Computed values

Al1 S3 Y1 in #155
functional: DFT (PBEsol)
volume: 21 Å³/atom

K1 O6 Sn2 Y1 in #38
functional: DFT-LDA
hole mass (harmonic mean over directions): 1.553 m_e

Ni2 O4 Si1 in #227
functional: DFT (PBEsol)
lattice constant a: 8.021 Å
density: 5.391 g/cm³
mean distance to the nearest neighbour: 1.775 Å
lab value: a = 8.043 Å (γ (spinel), 296 K, X-ray diffraction), density 5.346 g/cm³ (spinel, from X-ray cell)

Al2 La1 Lu1 O6 in #44
functional: MACE-MPA-0 (machine-learned potential)
volume: 11 Å³/atom